Calculated properties

compound & space group & system & functional & calculated band gap E$_g$ [eV] \\
\hline
HfZrO4 & P4/nbm & - & LDA & 3.82 \\
Ag3Sn4 & C2/m & (001) surface, 16.6 Å film & HSE12s & 0.00 \\
Fe$_2$GeMn (110) surface & F-43m & 7.9 Å thick film & HSE06 & 0.00 \\
Al$_2$B$_4$MoNi$_3$ & Cm & - & SOGGA & 0.00 \\
Cu$_2$Se$_3$Si (100) surface & Cmc2$_1$ & 5.7 Å thick film & HSE06 & 2.17 \\
CaP$_2$SrZn (100) surface & Cmc2$_1$ & 8.2 Å thick film & HSE06 & 1.38 \\
Hf$_5$Zn (010) surface & Cmmm & 12.9 Å thick film & PBEsol & 0.00 \\
Al$_5$Ti$_2$ (100) surface & C2/m & 11.3 Å thick film & r2SCAN-L & 0.00 \\
CKNS & Pbcm & - & PBEsol & 3.92 \\
Br$_2$Cl$_3$Cs$_2$HfI & Fmm2 & - & DSH & 5.23 \\
CoAl2Si2 & C2/m & - & HSE06 & 0.00 \\
Mn2Ga2Si & P-3m1 & (0001) surface, 5.0 Å film & HSE06 & 0.00 \\
Ba6IrPt & R-3 & - & HSE06 & 0.00 \\
GaNO$_2$Zn$_2$ (100) surface & Cmc2$_1$ & 9.6 Å thick film & HISS & 3.69 \\
CoCuSn$_6$ (10-10) surface & R-3 & 7.0 Å thick film & HSE06 & 0.00 \\
AgAu$_4$Sn & - & (010)-oriented film, ~13 Å thick, indexed on the ordered crystal's axes, outermost Au replaced by Pd & r2SCAN & 0.00 \\